r2SCAN-D4//ωB97X-D3(BJ) predicts that the electron-induced cleavage of a free CrO2Cl(NH2) molecule into neutral CrO2Cl, the NH2⁺ fragment ion and 2 outgoing electrons (remark: not checked against measurements; the double hybrid and the other functionals disagree) has a thermodynamic threshold energy at 0 K of 14.24 eV.
r²SCAN gives MoSi2 (I4/mmm) (C11b structure, in shear on (001) along [100], other stresses relaxed) a shear modulus G at small strain of 213 GPa.
ωB97M-V/SMD//B3LYP-D4 gives the aqueous cleavage of the Si-H bond of Si(OSiH3)(SiH3)(OH)-H (a cluster model of silicon with oxygen) by HF (3 additional explicit water molecules, 1 M etchant, associative pathway, not the lowest path found) (remark: this method missed its lab check) a ΔG‡(25 °C, largest rise from reactants or any earlier minimum) of 69.9 kJ mol⁻¹.
r2SCAN+rVV10 gives the reaction SiH3* → SiH* + H2(g) (elimination from an adsorbed fragment; the group's H leaves with one of its own H atoms) at two bonded surface atoms (Ge-SiH3 and Ge-H) on H-terminated Ge(110) except at the reaction site (1.36 nm² simulation cell) (remark: the saddle covers only part of the step) a R(H-H) in the transition-state geometry, new bond of 1.12 Å, a R(Si-H) in the transition-state geometry, shorter of the two bonds broken of 1.55 Å, a transition-state interatomic distance of the Si–H bond broken in the reaction, larger of two values of 1.63 Å and a lower limit of the transition-state imaginary frequency of 940 cm-1.
r2SCAN+rVV10 gives a Cl atom (in Cl3Ta; bonded to Ta; accepting an H bond from O; Cl-Ta 2.37 Å) of the adsorbed product of the step O-H* + O-TaCl4* → (O)2TaCl3* + HCl (earlier: TaCl5 binds at O-H and loses Cl as HCl) on a-SiO2 (4.1 OH/nm²) (at a coverage of 0.69/nm²) (remark: one small patch, and a learned potential made the glass; the surface is metastable, as it has a lower form; the product may have lower forms) a r(H···A) as hydrogen-bond acceptor from O–H of 2.59 Å and a z coordinate relative to the highest non-hydrogen atom of the slab without adsorbate of 2.1 Å.
r²SCAN predicts that interstitial hydrogen at the coincidence boundary between NiAl(110) and the O-terminated (0001) surface of α-quartz SiO2 (most stable interstitial configuration, interfacial area of 1.74 nm² per solute, 15:8 surface-cell matching, rotated 30°, strains of 2.9% and 0.8% applied to SiO2) (remark: not checked against measurements; an idealized interface, with no sites tried inside the SiO2; the partner has distorted) has a segregation energy referenced to an interstitial site in bulk NiAl (negative values favor segregation) of -1.51 eV.
binary-encounter-Bethe (BEB) theory on Hartree-Fock orbitals with an ωB97M-V threshold predicts that gaseous SiFClBrI (name: bromochlorofluoroiodosilane) (remark: not checked against measurements) has a total electron-impact ionization cross section at 100 eV of 13.7 Å², a total electron-impact ionization cross section at 200 eV of 10.6 Å², a total electron-impact ionization cross section at 500 eV of 6.09 Å² and a total electron-impact ionization cross section at 1000 eV of 3.66 Å².
r2SCAN+rVV10 gives an inhibitor layer of 3-hexyne (bound by hexyne + H* → C6H11*) on a-WO3 with 4.1 OH/nm² (W native oxide model) (1.46 nm² supercell, coverage of 0.7 molecules/nm²) (remark: one patch of a glass that a learned potential made) an average carbon–oxygen distance for the bonds that attach the adsorbate to the surface of 1.39 Å, a mean Bader charge summed over the atoms of a molecule's largest adsorbed fragment of 0.73 e and a shift in the slab cell's dipole moment on inhibitor coverage, relative to the uninhibited surface (positive end towards vacuum counted as positive) of 0.21 e Å.
GGA-PBEsol gives the Σ13 (320)[001] symmetric tilt grain boundary in fcc Cu (remark: the same calculation in r2SCAN missed its lab check) a γGB of 0.883 J m-2.
r²SCAN gives the fcc Ir(111)/hcp Ti(0001)/fcc Ir(111) junction with 2 atomic layers of Ti (bottom layer first, near-coincidence cell with 16, 13 and 16 surface unit cells, strain no more than 1.8%, twist angles between neighbouring crystals' close-packed directions θ1 = 14°, θ2 = 14°, parallel lead orientations (no twin)) (remark: this method missed its lab check; an idealized interface; a layer is distorted or partly rebuilt; a lower structure may exist) a work of adhesion (between the lower Ir and the Ti) of 5.45 J/m² and a work of adhesion between the Ti and the upper Ir of 5.60 J m-2.
r2SCAN+rVV10 predicts that wurtzite AlN doped with 8.33% In on the cation sites ((0001) film, equibiaxial strain +2%, one SQS realization (Al44In4N48), single polarization domain) (remark: not checked against measurements) has an e33 of 1.82 C/m2, an e31 of -0.48 C/m2, an e15 of -0.21 C/m2 and an effective piezoelectric stress coefficient e31,f of a clamped film of -1.08 C/m2.
r²SCAN predicts that the F-for-O substitution in amorphous Ga-Zn oxide with 2 Ga to every 1 Zn (site: O, original coordination: 2 Ga (1.82, 1.84 Å) + 1 Zn (1.95 Å), Fermi level: CBM, reference states: ½F2 and ½O2) (remark: a learned potential made the glass; not checked against measurements; one site in one model; includes a lasting rearrangement of the glass) has a defect formation energy, q = +1 of -0.53 eV and a defect formation energy, q = -1 of 0.64 eV.
rev-vdW-DF2 gives Al(CH2CHCH2)(CH3) adsorbed on Al/Ir-terminated IrAl(110) a q_Bader(ads) of 0.47 e, a work-function difference between the surface with and without the adsorbate, one adsorbate per 1.02 nm² of -0.58 eV and a harmonic ν_max of the adsorbate of 3068 cm-1.
ωB97X-D3(BJ) gives the gas-phase reaction Hf(CH3O)(MeCp)2(CH3) + SiH3OH → Hf(OSiH3)(MeCp)2(CH3) + CH3OH (second reactant: a molecular model of a lone silanol, in its smallest model; surface modeled: silica) an internuclear separation of the reacting Hf–O bond in the first reactant of 1.95 Å, a Mayer bond order of the reacting Hf-O bond in the first reactant of 1.03, an atomic charge of Hf in the first reactant from Hirshfeld population analysis of 0.56 e, a length of the reacting H–O bond in the second reactant of 0.96 Å and a BO_Mayer(H–O) of the reacting bond in reactant 2 of 0.94.
ωB97M-V//ωB97X-D3(BJ) predicts that the gas-phase dissociation SeEtCl⁺ → SeEt + Cl⁺ (remark: not checked against measurements) has a dissociation energy D_0 of 7.03 eV.
r2SCAN+rVV10 predicts that NH3 adsorbed on a full inhibitor layer of butanethiol (bound by BuSH → C4H9S* + ½ H2; 5.7 per nm²) on clean Ru(0001) (1.57 nm² periodic slab model) (remark: includes a rearrangement of the surface) has a Δμ per cell on adsorption (positive for positive end outward) of 0.18 e Å, an adsorption-induced work function change of -0.23 eV, a ΔZPE for adsorption of 0.13 eV and an entropy of adsorption in the harmonic approximation at 250 °C and 1 bar of -156 J/(mol K).
optB88-vdW//PBE0-D3(BJ) gives the gas-phase reaction N2O → N2 + O (remark: not checked against measurements) an enthalpy change for the reaction at 298 K of 240.3 kJ mol⁻¹.
harmonic transition-state theory on optB88-vdW//rev-vdW-DF2 gives the dissociation of adsorbed CH3C(O)CHCCH2 into adsorbed CH3CCHCCH2 and O on the Al/Sc-terminated Al3Sc(111) surface (remark: the same calculation in rev-vdW-DF2 missed its lab check on barriers) a log10(kf/s⁻¹) at 200 °C of 6.2, a log10(kf/s⁻¹) at 300 °C of 7.3, a log10(kf/s⁻¹) at 400 °C of 8.0, a log10 of the reverse rate constant in s⁻¹ at 300 °C, per site at unit coverages of -5.8 and a log₁₀ of the surface reaction probability per collision from the gas phase at 300 °C of 0.0.
optB88-vdW//r2SCAN+rVV10 predicts that the reaction O-H* + Ru(EtCp)2 → O-Ru(EtCp)* + EtCpH (Ru(EtCp)2 = bis(ethylcyclopentadienyl)ruthenium) at a full inhibitor layer of bis(dimethylamino)dimethylsilane (bound by SiMe2(NMe2)2 + H* → SiC4H12N* + C2H7N; 3.1 per nm²) on a-Ta2O5 (4.7 OH/nm²) (1.27 nm² periodic slab model) (remark: not checked against measurements; from a constrained structure, not a true saddle; one patch of a glass that a learned potential made; the slab has a lower form) has a transition-state energy relative to the separated reactants of 5.58 eV, a barrier height measured from the adsorbed state of 6.39 eV and a change in transition-state energy on inhibition, inhibited minus uninhibited, most favourable site on each surface of 5.74 eV.
B2GP-PLYP-D3(BJ)//ωB97X-D3(BJ) gives the gas-phase dissociation ScCl2(OiPr) → ScCl(OiPr) + Cl (remark: not checked against measurements) a bond dissociation energy (BDE) at 0 K of 5.27 eV.
r²SCAN gives interstitial H at the threading mixed (a+c) dislocation in GaN (P63mc, No. 186) (Burgers vector b = 1/3⟨11-23⟩, ξ ∥ [0001], glide plane (1-100), most stable core structure found, defect spacing of 10.4 Å along the dislocation line) a nearest-neighbor distance of H in bulk, q = +1 of 1.01 Å and a Löwdin atomic charge on H in the bulk (q = +1) of 0.24 e.
HISS gives missing O atom near the interface of amorphous Al2O3 with amorphous In3GaZn2O8 (at a depth of 1.2 Å in amorphous Al2O3 from interface 1, 3-fold coordinated by Al, EF = E_VBM of a-In3GaZn2O8, relative to molecular O2) (remark: one site in one model; not converged with the cell's size; a lower structure may be missing; not checked against measurements) a formation energy (q = +2) of -2.52 eV.
r2SCAN + Boltzmann transport with a constant mean free path predicts that ScHCl (R-3m, No. 166) (r2SCAN-optimized geometry) (remark: this method missed its lab check; without dispersion, so weakly bound layers or chains may lie too far apart; a component's sign depends on the scattering that is assumed; so anisotropic that a polycrystal's value can lie far from the mean; numerically unsure, as it hardly conducts in one direction) has an initial slope dρ_H/dB of the ordinary Hall resistivity for B ∥ a at 295 K (negative if electron-like) of -86.6 ×10⁻¹⁰ m³/C, a low-field ordinary RH (295 K, H ∥ c) of -22.3 ×10⁻¹⁰ m³/C and a directional mean of the ordinary Hall coefficient for ωcτ ≪ 1 at 295 K (RH < 0 for electrons) of -65.2 ×10⁻¹⁰ m³/C.
LAK on r2SCAN geometries predicts that an O atom (bonded to 2 Ga and 2 Zn; to 2 Ga and 1 Zn without the defect; 2.51 Å from the defect) at an O vacancy holding one H (charge -1; as H on metal; the missing O was bonded to 1 In, 1 Ga and 1 Zn; nearest metals In at 1.5 Å, Ga at 1.7 Å, Zn at 1.9 Å, Zn at 3.4 Å and Zn at 3.4 Å) in amorphous InGaZnO4 of low density (5.24 g/cm³) (remark: such values missed their lab check; a learned potential made the glass; metals trap two of the electrons, and in HSE06 such forms are almost never as stable as charge +1) has an electric quadrupole coupling constant C_Q of the O-17 nucleus of 4.49 MHz.